Task: estimate the PBEsol result for rhombohedral B1 Nb1 Pb2 (space group R3m, No. 160).
Answer: near-Fermi-level density of states (DOS, window half-width ≈ 0.2 eV) 0.514 states/eV per atom and average electron speed at the Fermi level 4.776 10⁵ m/s

Task: estimate the LDA result for trigonal Cu1 Ge2 O5 Zr1 (space group P3m1, No. 156).
Answer: near-Fermi-level density of states (DOS, window half-width ≈ 0.2 eV) 0.240 states/eV per atom